Within r2SCAN+rVV10, SnSe monolayer supported on TaS₂ is found to have a rigid work of separation of 0.441 J/m^2, an interlayer spacing at the contact of 3.06 Å, a contact work function of 6.11 eV and a VL shift on addition of the two-dimensional layer of -1.20 eV.
Within r2SCAN+rVV10 with HSE06 band edges, the I4̄2m Cu₂CdGeTe₄(110)/P6₃/mmc WSe₂(0001) heterojunction is found to have a valence band offset Ev(film) − Ev(substrate) of 0.550 eV and a conduction band offset Ec(film) − Ec(substrate) of -0.340 eV.
Within HSE06 with spin–orbit coupling, the InₓGa₁₋ₓP (x = 0.5)/In₀.₃₁₂₅Al₀.₃₇₅Ga₀.₃₁₂₅P heterojunction on a (001) GaAs substrate is found to have a conduction band offset Ec(second layer) − Ec(first layer) of -0.0463 eV, a valence band offset Ev(first layer) − Ev(second layer) of 0.167 eV, a calculated bandgap of the first layer of 1.94 eV and a calculated bandgap of the second layer of 2.06 eV.
Within r2SCAN+rVV10, Pnma ZrGe(110) on top of Fm3̄m Rh(100) is found to have a work per unit area to separate the interface into two free surfaces of 4.30 J/m^2, a shortest interatomic distance across the interface of 2.41 Å and a work function of the film minus that of the substrate of -1.50 eV.
F4̄3m BeS(110) on top of C2/m SrBi₂O₄(100) was studied in r2SCAN+rVV10, where its work per unit area to separate the interface into two free surfaces equals 0.427 J/m^2, its shortest interatomic distance across the interface equals 1.56 Å and its interface dipole Δ equals 2.18 eV.
Fm3̄m HoAs(100) on top of P3₁21 Te(101̄0), lattice match 2 was studied in r2SCAN+rVV10, where its shortest interatomic distance across the interface equals 3.03 Å and its interface dipole Δ equals -0.392 eV.
R3̄c IrF₃(112̄0) contacted by P4/mmm FePt(101) was studied in r2SCAN+rVV10 with HSE06 band edges (remark: this method failed a lab check: a barrier's change between two metals on one substrate), where its barrier height ΦBn equals 2.29 eV and its barrier height ΦBp equals 0.937 eV.
Within r2SCAN+rVV10 with HSE06 band edges, F4̄3m GaAs(111)B contacted by P6/mmm YSi₂(112̄0) (remark: this method failed a lab check: a barrier's change between two metals on one substrate) is found to have a barrier height ΦBn of 1.10 eV and a barrier height ΦBp of 0.205 eV.
Within r²SCAN, Zr₂GeTe [No. 194] is found to have a G-modulus of 57 GPa and a Young's modulus of 145 GPa.
Bi₂Te₃ monolayer supported on TaN(100) was studied in r2SCAN+rVV10, where its rigid work of separation equals 1.24 J/m^2, its interlayer spacing at the contact equals 2.81 Å, its contact work function equals 3.12 eV and its VL shift on addition of the two-dimensional layer equals 0.997 eV.
Fm3̄m KF(100) on top of I4/mmm Na₃PaF₈(001) was studied in r2SCAN+rVV10, where its work per unit area to separate the interface into two free surfaces equals 0.430 J/m^2, its shortest interatomic distance across the interface equals 2.12 Å and its interface dipole Δ equals 1.03 eV.
Within r2SCAN+rVV10, Pnma Ir₃Si₄(100) on top of Pnma SrHfO₃(010), lattice match 2 is found to have a shortest interatomic distance across the interface of 1.70 Å and an interface dipole Δ of 1.84 eV.
Within HSE06 with r2SCAN's spin-orbit shift, a Cu₂WS₄/PtSe₂ heterobilayer is found to have a calculated bandgap of the bottom layer of 1.74 eV and a calculated bandgap of the top layer of 2.48 eV.
the P6₃mc ZnO(0001)A/Cmc2₁ Ag₂GeS₃(010) heterojunction was studied in r2SCAN+rVV10 with HSE06 band edges, where its valence band offset Ev(film) − Ev(substrate) equals -1.47 eV and its conduction band offset Ec(film) − Ec(substrate) equals -0.571 eV.
Pm3̄m NiAl(110) on top of C2/c ZrMo₂O₈(001) was studied in r2SCAN+rVV10 (remark: this method failed a lab check: work of separation), where its work per unit area to separate the interface into two free surfaces equals 1.10 J/m^2.
Within r2SCAN+rVV10 with HSE06 band edges, C2/m Y₂Si₂O₇(110) contacted by P3̄m1 Ta₂C(011̄1) (remark: this method failed a lab check: a barrier's change between two metals on one substrate) is found to have a barrier height ΦBn of 1.84 eV and a barrier height ΦBp of 4.78 eV.